Simulation summary

Crystal & Space group & Method & Remark & Result \\
\hline
SrAu2Ge2 & I4/mmm & DFT-r2SCAN & metallic, and in good metals electrons carry most of the heat & electronic thermal conductivity from the Wiedemann–Franz law at room temperature 31 W m-1 K-1; Pugh's ratio B/G 2.68; longitudinal sound velocity 3.47 km s⁻¹; transverse speed of sound 1.73 km s⁻¹; average acoustic velocity 1.95 km s⁻¹; Debye temperature θ$_{D}$ 208 K; lower limit of lattice thermal conductivity 0.50 W m-1 K-1 \\
CeIr$_{2}$Ge$_{2}$ (cerium iridium germanide) & No. 129 & DFT-r2SCAN & - & d ln M/d ln V 1.81; bulk modulus (K) 160 GPa \\
VO2Te & C2/m & r2SCAN+U & - & mean Bader basin volume V$_{Bader}$ of V 9.0 Å^3; mean Bader basin volume V$_{Bader}$ of O 12.5 Å^3; mean Bader basin volume V$_{Bader}$ of Te 22.2 Å^3 \\
Sr$_{7}$Sb$_{3}$O$_{2}$ & No. 139 & r2SCAN+rVV10 & - & ε$_{1}$ at 633 nm 6.0; imaginary part of the relative permittivity at 633 nm 0.24 \\
Ir$_{12}$FeCr$_{3}$ & No. 123 & DFT-r2SCAN & - & d ln M/d ln V 1.93; bulk modulus (K) 308 GPa \\
C$_{10}$H$_{16}$N$_{2}$O$_{4}$ & No. 14 & r2SCAN+rVV10 & - & energy separation between the two highest valence bands 0.00 eV \\
Al$_{2}$CO & No. 115 & DFT-r2SCAN & - & mean Bader basin volume V$_{Bader}$ of Al 4.2 Å^3; mean Bader basin volume V$_{Bader}$ of C 21.2 Å^3; mean Bader basin volume V$_{Bader}$ of O 14.8 Å^3 \\
Pt$_{7}$Pd$_{5}$ & No. 12 & DFT-r2SCAN & - & plasma energy ħω_p 5.30 eV; rms Fermi velocity ⟨v_F²⟩^(1/2) 3.40 ×10⁵ m/s; λ × ρ$_{0}$ 7.31 ×10⁻¹⁶ Ω m²; min. plasma freq. 3.89 eV; maximum plasma frequency 6.32 eV; resistivity scaling figure of merit ρλ for the best axis 5.29 ×10⁻¹⁶ Ω m² \\
K$_{2}$BiCO$_{7}$P & No. 11 & DFT-r2SCAN & - & m*$_{DOS}$ (electrons) 3.6 m_0; conduction band effective density of states N$_{c}$ at room temperature 1.7e+20 per cm³; spacing of the two lowest CBs 0.00 eV; m$_{h}$* 1.5 m_0; hole density-of-states effective mass 7.2 m_0; effective density of states at the valence band edge at room temperature 4.8e+20 per cm³ \\
Ir$_{3}$MgSr$_{2}$As$_{4}$ & No. 115 & DFT-r2SCAN & - & σ$_{abs}$/V for a small spherical nanoparticle in water at λ = 400–700 nm 26 μm²/μm³; σ$_{abs}$/V for a small spherical nanoparticle in water at λ = 700–1350 nm 7.9 μm²/μm³ \\
GaFeRu$_{2}$ & No. 123 & DFT-r2SCAN & - & mean Bader basin volume V$_{Bader}$ of Ru 15.9 Å^3; mean Bader basin volume V$_{Bader}$ of Fe 10.1 Å^3; mean Bader basin volume V$_{Bader}$ of Ga 10.7 Å^3 \\
In$_{3}$Pt$_{4}$Y$_{2}$Ge & No. 115 & DFT-r2SCAN & - & optical reflectivity R at 450 nm 46 %; optical reflectivity R at 550 nm 51 %; optical reflectivity R at 633 nm 61 %; optical reflectivity R at 650 nm 62 % \\
YWO4Cl & C2/m & DFT-r2SCAN & - & NN W–O separation 1.76 Å; NN Y–O separation 2.28 Å; NN Y–Cl separation 2.72 Å \\
RhNdH$_{6}$ & No. 166 & DFT-r2SCAN & 4f levels left out & calculated E$_{g}$^dir 2.65 eV \\
KNaLi$_{2}$S$_{2}$O$_{8}$ & No. 19 & r2SCAN + SOC & - & spin-orbit-induced spin splitting in the valence band 0.00 meV; conduction-band spin splitting Δ$_{c}$ 0.00 meV \\
Ag$_{3}$Cs$_{3}$As$_{2}$ & No. 166 & r2SCAN+rVV10 & - & NN Ag–As separation 2.54 Å; NN Cs–As separation 3.58 Å; first-neighbor distance r(Cs–Cs) 3.98 Å \\
CaLa2PdIn3Ge2 & Amm2 & DFT-r2SCAN & - & DOS(E$_{F}$) 0.37 per eV per atom \\
C18H11F & P21 & DFT-HSE06 & - & calculated E$_{gap}$ 2.3 eV \\
IrAgF$_{6}$ & No. 148 & DFT-r2SCAN & - & mean atomic volume 15 Å3/atom \\
Np$_{2}$OF$_{8}$ & No. 71 & r2SCAN+rVV10 & - & m*$_{DOS}$ (electrons) 23 m_0; conduction band effective density of states N$_{c}$ at room temperature 2.8e+21 per cm³; E(next same-spin CB) − E(lowest CB) 0.00 eV; m$_{h}$* 15 m_0; hole density-of-states effective mass 18 m_0; effective density of states at the valence band edge at room temperature 2e+21 per cm³ \\
WYN$_{2}$ & No. 62 & DFT-r2SCAN & - & stiffness coefficient c$_{11}$ 511 GPa; stiffness coefficient c$_{12}$ 109 GPa; stiffness coefficient c$_{13}$ 106 GPa; stiffness coefficient c$_{22}$ 458 GPa; stiffness coefficient c$_{23}$ 138 GPa; stiffness coefficient c$_{33}$ 508 GPa \\
RbLiThTe3 & Cmcm & r2SCAN+rVV10 & - & tellurium 5s band centre (filled states only, valence band top at zero) -9.63 eV; per-atom electron population of the occupied Te(5p) states 4.7; tellurium 5p band centre (filled states only, valence band top at zero) -1.23 eV \\
Tl2MnBr5 & Cm & DFT-HSE06 & - & calculated E$_{gap}$ 1.2 eV \\
Zn$_{2}$MgBi$_{3}$O$_{8}$ & No. 2 & DFT-r2SCAN & - & net spin moment μ$_{S}$ from a spin-orbit calculation 0.65 μB per formula unit \\